Simulation summary

When ScBaNaBr6 [P-31c, No. 163] is calculated with r²SCAN+rVV10, the distance between the nearest scandium and bromine atoms is 2.65 Å, the distance between the nearest sodium and bromine atoms is 2.90 Å and the distance between the nearest barium and bromine atoms is 3.21 Å.